Computed values

1. Pb₄GeSn₃ [Amm2]: DFT-r2SCAN V/N 37 Å3/atom